{"compound": "(11-20)-oriented rhombohedral In4PAs3 surface", "space_group": "R-3m", "system": "film thickness 9.9 Å", "method": "HSE", "D(E) averaged from about 0.2 eV below to about 0.2 eV above EF [states/eV per atom]": 0.303}
{"compound": "(001)-oriented cubic IrSrSi surface", "space_group": "P2_13", "system": "film thickness 12.9 Å", "method": "DFT-LDA", "D(E) averaged from about 0.2 eV below to about 0.2 eV above EF [states/eV per atom]": 0.509}
{"compound": "monoclinic Zr3HfSe12", "space_group": "Cm", "method": "PET-MAD-S 1.6 (machine-learned potential)", "remark": "doubtful: it includes the strain energy of another functional's geometry", "mixing enthalpy with respect to P21/m HfSe3 and P21/m ZrSe3 [meV per atom]": -1.105}
{"compound": "trigonal Ni2CoV2Si4", "space_group": "P3m1", "method": "r²SCAN", "D(E) averaged from about 0.4 eV below to about 0.4 eV above EF [states/eV per atom]": 0.487, "electron spin polarization in an energy window around EF [%]": 28.19, "maximum local spin moment [Bohr magnetons]": 0.742}
{"compound": "Hf2Ti2VN5", "space_group": "R-3m", "method": "GGA-PBEsol", "D(E) averaged from about 0.4 eV below to about 0.4 eV above EF [states/eV per atom]": 0.477}
{"compound": "(11-20)-oriented rhombohedral Sn2CdPb2S5 surface", "space_group": "R-3m", "system": "film thickness 8.1 Å", "method": "GGA-PBEsol", "surface energy per unit area [J/m²]": 0.29}
{"compound": "(100)-oriented orthorhombic AlIn4AsSb4 surface", "space_group": "Imm2", "system": "film thickness 9.0 Å", "method": "r²SCAN", "ionization potential [eV]": 4.85}
{"compound": "In3AlN4", "space_group": "Pmm2", "system": "neutral Al vacancy, 32-atom cell, from the pure elements", "method": "WC", "remark": "doubtful: it includes the strain energy of another functional's geometry", "defect formation energy [eV]": 9.13}
{"compound": "CaPtZnAl2", "space_group": "I4mm", "system": "(100) surface, 8.2 Å film", "method": "r²SCAN", "⟨dNN⟩ [Å]": 2.597, "film thickness measured between the outermost atomic centers [Å]": 6.304, "shortest interatomic distance d_min [Å]": 2.426}
{"compound": "hexagonal AlTa4C3", "space_group": "P6_3/mmc", "method": "MS2", "D(E) averaged from about 0.4 eV below to about 0.4 eV above EF [states/eV per atom]": 0.304}
{"compound": "orthorhombic AlGaNP", "space_group": "Pmn2_1", "method": "HSE", "E_f [eV/atom]": -0.50}
{"compound": "hexagonal PdLaSi", "space_group": "P6_3/mmc", "method": "DFT-LDA", "remark": "doubtful: it includes the strain energy of another functional's geometry", "E_f [eV/atom]": -0.90}
{"compound": "monoclinic Pb2Sc", "space_group": "P2_1/m", "method": "GGA-PBEsol", "bulk modulus B [GPa]": 61}
{"compound": "(010)-oriented orthorhombic CN surface", "space_group": "Pnnm", "system": "film thickness 7.9 Å", "method": "GGA-PBEsol", "surface energy per unit area [J/m²]": 2.10}
{"compound": "orthorhombic Ga2InAs3", "space_group": "Pmm2", "method": "HSE", "theoretical width of the largest electronic gap close to EF [eV]": 0.842, "theoretical highest occupied to lowest unoccupied eigenvalue gap [eV]": 0.842}
{"compound": "NiPtBi2", "space_group": "P-3m1", "system": "(10-10) surface, 11.1 Å film", "method": "vdW-DF-C09", "work function Φ [eV]": 4.15}
{"compound": "monoclinic AgMgF4", "space_group": "P2_1/c", "method": "DFT-LDA", "D(E) averaged from about 0.4 eV below to about 0.4 eV above EF [states/eV per atom]": 0.349}
{"compound": "TiV2Mo", "system": "(110) film, about 9 Å thick, with Hf for the outermost Ti", "method": "HSE", "theoretical energy band gap [eV]": 0.00}
{"compound": "(110)-oriented tetragonal GaFe2Ti3 surface", "space_group": "P4/mmm", "system": "film thickness 6.2 Å", "method": "GGA-PBEsol", "D(E) averaged from about 0.2 eV below to about 0.2 eV above EF [states/eV per atom]": 0.886}
{"compound": "tetragonal CuPd5Mn2", "space_group": "I4/mmm", "system": "substitutional Co on the Cu site (Co_Cu), 1-in-4 replacement", "method": "PET-OMat-S (machine-learned potential)", "energy of substitution [eV]": 0.70}
{"compound": "tetragonal Ru8Ir", "space_group": "I4/mmm", "method": "PET-OMat-S (machine-learned potential)", "average volume per atom [Å3/atom]": 13.9}
{"compound": "(10-10)-oriented trigonal Al2CuRu3 surface", "space_group": "P-3m1", "system": "film thickness 14.5 Å", "method": "rev-vdW-DF2", "D(E) averaged from about 0.2 eV below to about 0.2 eV above EF [states/eV per atom]": 0.866}
{"compound": "(11-20)-oriented hexagonal CdBaOS surface", "space_group": "P6_3mc", "system": "film thickness 10.4 Å", "method": "HSE", "⟨dNN⟩ [Å]": 2.289, "film thickness measured between the outermost atomic centers [Å]": 8.539, "shortest interatomic distance d_min [Å]": 2.057}
{"compound": "tetragonal La5CaS8", "space_group": "I-4", "system": "neutral Ca on the La site (Ca_La) (site 1 of 2), 28-atom supercell, elemental reference states", "method": "r2SCAN+SOC", "remark": "doubtful: it includes the strain energy of another functional's geometry", "defect formation energy [eV]": -0.10}
{"compound": "(001)-oriented pyrite-type GeN2 surface", "system": "film thickness 11.7 Å", "method": "HISS", "remark": "doubtful: it includes the strain energy of another functional's geometry", "surface energy per unit area [J/m²]": 2.02}
{"compound": "monoclinic In2ScYN4", "space_group": "C2/m", "system": "substitutional Lu on the Sc site (Lu_Sc), 1-in-4 replacement", "method": "r²SCAN", "energy of substitution [eV]": 0.04}
{"compound": "MgLi2SiSTe3", "space_group": "Cm", "method": "GGA-PBEsol", "me* [m_0]": 0.37}
{"compound": "(100)-oriented tetragonal Ir2LaGe2 surface", "space_group": "P4/nmm", "system": "film thickness 6.4 Å", "method": "GGA-PBEsol", "surface energy per unit area [J/m²]": 1.50}
{"compound": "trigonal AlIn5N4P2", "space_group": "P3m1", "method": "r2SCAN+SOC", "D(E) averaged from about 0.4 eV below to about 0.4 eV above EF [states/eV per atom]": 0.081}
{"compound": "(0001)-oriented hexagonal In2Se surface", "space_group": "P6_3/mmc", "system": "film thickness 16.9 Å", "method": "HSEsol+SOC", "remark": "doubtful: it includes the strain energy of another functional's geometry", "surface energy per unit area [J/m²]": 0.26}
{"compound": "(001)-oriented tetragonal LaCaSe2 surface", "space_group": "I4_1/amd", "system": "film thickness 14.8 Å", "method": "r²SCAN", "surface energy per unit area [J/m²]": 0.51}
{"compound": "BaPbRhGe2", "space_group": "Fmm2", "method": "r²SCAN", "bulk modulus B [GPa]": 76}